Within PBEsol on HSE06 geometries, a complex of the O vacancy and Y replacing Zr in ordered Hf₀.₅Zr₀.₅O₂ (Pc) (polar orthorhombic phase, Hf and Zr in alternate (001) planes, charge 0, spin 1/2, on the O site with 1 Hf and 2 Zr at a mean 2.11 Å, about C1 symmetry, nucleus: O with 2 Hf at 2.04 to 2.13 Å and 1 Zr at 2.17 Å, 2.13 Å from the atom with the most spin) is found to have an isotropic ¹⁷O HFCC of -7.30 MHz, an anisotropic part b of the ¹⁷O hyperfine interaction (A∥ = a_iso + 2b) of -1.65 MHz, a ¹⁷O quadrupole coupling constant of 2.01 MHz and an integrated spin magnetization in the atom's Voronoi volume of 0.034 electrons.
A complex of N replacing O and Ca replacing Y in cubic Y₂O₃ (charge +1, spin 1/2, on the Y site with 6 O at a mean 2.28 Å, about C1 symmetry, nucleus: O with 4 Y at 2.22 to 2.35 Å, 3.01 Å from the atom with the most spin) was studied in r²SCAN on HSE06 geometries (remark: in a test radical the isotropic part was over 25% off the all-electron value), where its isotropic ¹⁷O HFCC equals -2.42 MHz and its anisotropic part b of the ¹⁷O hyperfine interaction (A∥ = a_iso + 2b) equals -1.56 MHz.
Within PBEsol on HSE06 geometries, C on O's site next to Ga on Zr's site in monoclinic ZrO2 (P21/c) (charge 0, spin 1/2, on the O site with 3 Zr at a mean 2.09 Å, about C1 symmetry, nucleus: O with 3 Zr at 2.03 to 2.18 Å, 2.98 Å from the atom with the most spin) (remark: this charge is never the stable one) is found to have an isotropic ¹⁷O HFCC of -6.13 MHz, an anisotropic part b of the ¹⁷O hyperfine interaction (A∥ = a_iso + 2b) of -2.56 MHz, a ¹⁷O quadrupole coupling constant of 0.47 MHz and an integrated spin magnetization in the atom's Voronoi volume of 0.021 electrons.
Within DFT-HSE06, a complex of Zr replacing Si and S replacing O in quartz (SiO₂) (P3₂21) (charge +1, spin 1/2, about C1 symmetry, nucleus: O with 2 Si at 1.60 to 1.62 Å, 3.05 Å from the atom with the most spin, the higher in isotropic coupling's size of 2 such) is found to have an isotropic ¹⁷O HFCC of -2.28 MHz, an anisotropic part b of the ¹⁷O hyperfine interaction (A∥ = a_iso + 2b) of -4.12 MHz, a ¹⁷O quadrupole coupling constant of -5.32 MHz, an asymmetry of the EFG tensor of 0.30, an integrated spin magnetization in the atom's Voronoi volume of 0.023 electrons and a PAW-sphere p spin population of the atom of 0.019 electrons.
Within PBEsol on HSE06 geometries, a complex of a native O interstitial and a native O interstitial in ferroelectric orthorhombic HfO₂ (charge -1, spin 1/2, about C1 symmetry, nucleus: O with 1 O at 1.43 Å and 3 Hf at 2.08 to 2.69 Å, part of the defect, 3.0 Å from the atom with the most spin) (remark: this charge is never the stable one; the electron may be partly the host's own) is found to have an isotropic ¹⁷O HFCC of -0.36 MHz, an anisotropic part b of the ¹⁷O hyperfine interaction (A∥ = a_iso + 2b) of -0.61 MHz, a ¹⁷O quadrupole coupling constant of -16.6 MHz and an integrated spin magnetization in the atom's Voronoi volume of 0.002 electrons.
Within r²SCAN on HSE06 geometries, Ni on Ti's site in tetragonal SrTiO3 (I4/mcm) (charge -2, spin 1, about C4h symmetry, nucleus: O with 1 Ti at 1.82 Å, 1 Ni at 2.04 Å and 4 Sr at 2.70 to 2.76 Å, 2.04 Å from the atom with the most spin, mean of 6 alike) (remark: some of the distortion may be the host's own; in a test radical the isotropic part was over 25% off the all-electron value) is found to have an isotropic ¹⁷O HFCC of -26.4 MHz and an anisotropic part b of the ¹⁷O hyperfine interaction (A∥ = a_iso + 2b) of -4.39 MHz.
Within PBEsol on HSE06 geometries, Cr replacing Sn in rutile SnO₂ (P4₂/mnm) (charge +2, spin 1, about C2v symmetry, nucleus: O with 2 Sn at 2.21 Å and 1 Cr at 2.26 Å, 2.26 Å from the atom with the most spin) is found to have an isotropic ¹⁷O HFCC of -9.96 MHz, an anisotropic part b of the ¹⁷O hyperfine interaction (A∥ = a_iso + 2b) of -37.3 MHz, a ¹⁷O quadrupole coupling constant of -3.78 MHz and an integrated spin magnetization in the atom's Voronoi volume of 0.523 electrons.
A complex of a native O interstitial and Ge replacing Al in corundum (Al₂O₃) (charge 0, spin 1/2, about C1 symmetry, nucleus: O with 1 O at 1.85 Å and 3 Al at 1.85 to 2.01 Å, part of the defect and with the most spin) was studied in r²SCAN on HSE06 geometries (remark: this charge is never the stable one; in a test radical the isotropic part was over 25% off the all-electron value), where its isotropic ¹⁷O HFCC equals -86.6 MHz and its anisotropic part b of the ¹⁷O hyperfine interaction (A∥ = a_iso + 2b) equals -89.9 MHz.
Within r²SCAN on HSE06 geometries, a complex of the Hf vacancy and a Si-on-Hf antisite in zircon-type HfSiO₄ (charge 0, spin 1, about C1 symmetry, nucleus: O with 1 Si at 1.62 Å and 2 Hf at 2.12 to 2.34 Å, 5.22 Å from the atom with the most spin) (remark: in a test radical the isotropic part was over 25% off the all-electron value) is found to have an isotropic ¹⁷O HFCC of -3.90 MHz and an anisotropic part b of the ¹⁷O hyperfine interaction (A∥ = a_iso + 2b) of -3.31 MHz.
A complex of La replacing Zr and La replacing Zr in ZrSiO₄ (I4₁/amd) (charge -1, spin 1/2, about Cs symmetry, nucleus: O with 1 Si at 1.61 Å, 1 Zr at 2.09 Å and 1 La at 2.49 Å, 4.53 Å from the atom with the most spin) was studied in r²SCAN on HSE06 geometries (remark: in a test radical the isotropic part was over 25% off the all-electron value), where its isotropic ¹⁷O HFCC equals -7.88 MHz and its anisotropic part b of the ¹⁷O hyperfine interaction (A∥ = a_iso + 2b) equals -11.7 MHz.
Mn on Ti's site in rutile TiO2 (P42/mnm) (charge -2, spin 5/2, about D2h symmetry, nucleus: O with 2 Ti at 1.86 to 1.87 Å and 1 Mn at 2.07 Å, 2.07 Å from the atom with the most spin, mean of 2 alike) was studied in PBEsol on HSE06 geometries, where its isotropic ¹⁷O HFCC equals -6.14 MHz, its anisotropic part b of the ¹⁷O hyperfine interaction (A∥ = a_iso + 2b) equals -0.14 MHz, its ¹⁷O quadrupole coupling constant equals -1.86 MHz and its integrated spin magnetization in the atom's Voronoi volume equals 0.029 electrons.
Ir replacing Zn in zincite (ZnO) (charge 0, spin 3/2, about C3v symmetry, nucleus: O with 4 Zn at 1.96 to 1.98 Å, 5.02 Å from the atom with the most spin, mean of 6 alike) was studied in DFT-HSE06, where its isotropic ¹⁷O HFCC equals -1.05 MHz, its anisotropic part b of the ¹⁷O hyperfine interaction (A∥ = a_iso + 2b) equals -0.18 MHz, its integrated spin magnetization in the atom's Voronoi volume equals 0.003 electrons and its PAW-sphere p spin population of the atom equals 0.002 electrons.
Within PBEsol on HSE06 geometries, Ga on Ge's site next to Si on Ge's site in rutile GeO2 (P42/mnm) (charge +1, spin 1, about Cs symmetry, nucleus: O with 1 Si at 1.83 Å and 2 Ge at 1.92 Å, 4.86 Å from the atom with the most spin, mean of 2 alike) (remark: not a gapped ground state in this method) is found to have an isotropic ¹⁷O HFCC of -3.18 MHz, an anisotropic part b of the ¹⁷O hyperfine interaction (A∥ = a_iso + 2b) of -6.70 MHz, a ¹⁷O quadrupole coupling constant of 6.11 MHz and an integrated spin magnetization in the atom's Voronoi volume of 0.084 electrons.
Na on Mg's site next to a vacancy of Mg in MgO (Fm-3m) (charge 0, spin 3/2, about Cs symmetry, nucleus: O with 6 Mg at 2.07 to 2.14 Å, 5.83 Å from the atom with the most spin) was studied in DD-PBE0 on HSE06 geometries, where its isotropic ¹⁷O HFCC equals -0.96 MHz, its anisotropic part b of the ¹⁷O hyperfine interaction (A∥ = a_iso + 2b) equals -1.64 MHz, its ¹⁷O quadrupole coupling constant equals -0.70 MHz and its integrated spin magnetization in the atom's Voronoi volume equals 0.026 electrons.
Within r²SCAN on HSE06 geometries, Zn on Ga's site next to a vacancy of O in beta-Ga2O3 (C2/m) (charge 0, spin 1/2, on the O site with 3 Ga at a mean 1.91 Å and the Ga site with 6 O at a mean 2.00 Å, about C1 symmetry, nucleus: O with 3 Ga at 1.88 to 2.03 Å and 1 Zn at 2.16 Å, 4.27 Å from the atom with the most spin) (remark: this charge is never the stable one; in a test radical the isotropic part was over 25% off the all-electron value) is found to have an isotropic ¹⁷O HFCC of -19.2 MHz and an anisotropic part b of the ¹⁷O hyperfine interaction (A∥ = a_iso + 2b) of -1.99 MHz.
A vacancy of O next to a vacancy of O in InGaZnO4 (P2/m) (Ga and Zn ordered in rows, charge +1, spin 1/2, on the O site with 3 In and 1 Zn at a mean 2.12 Å and the O site with 3 In and 1 Zn at a mean 2.12 Å, about C2h symmetry, nucleus: O with 1 Zn at 1.98 Å and 3 In at 2.15 to 2.17 Å, 3.91 Å from the atom with the most spin, mean of 4 alike) was studied in PBEsol on HSE06 geometries (remark: this charge is never the stable one), where its isotropic ¹⁷O HFCC equals -10.4 MHz, its anisotropic part b of the ¹⁷O hyperfine interaction (A∥ = a_iso + 2b) equals -1.33 MHz and its integrated spin magnetization in the atom's Voronoi volume equals 0.011 electrons.
A complex of an interstitial F atom and Zn replacing In in bixbyite In₂O₃ (Ia3̄) (charge -1, spin 1/2, on the In site with 6 O at a mean 2.18 Å, about C1 symmetry, nucleus: O with 3 In at 2.11 to 2.17 Å and 1 Zn at 2.28 Å, 2.63 Å from the atom with the most spin) was studied in r²SCAN on HSE06 geometries (remark: in a test radical the isotropic part was over 25% off the all-electron value), where its isotropic ¹⁷O HFCC equals -25.2 MHz and its anisotropic part b of the ¹⁷O hyperfine interaction (A∥ = a_iso + 2b) equals -17.4 MHz.